Computed values

We ran DFT (r2SCAN) on Cl6 Cs2 Li1 Tl1 (space group Fm-3m) (under biaxial strain of +1% in the (001) plane) and found that its static dielectric constant κ is 18.3. We ran DFT-PBEsol on Ba1 O8 Sr1 W2 (space group I-4) and found that its static dielectric constant κ is 9.5. We ran DFT (r2SCAN) on pyrite-type zinc peroxide (ε_biax = +1% in the (110) plane, all other strains zero) and found that its static dielectric constant κ is 10.4. When SrZrF6 (strontium hexafluorozirconate) (space group Fm-3m) is calculated with DFT (r2SCAN), the static dielectric constant κ is 5.1.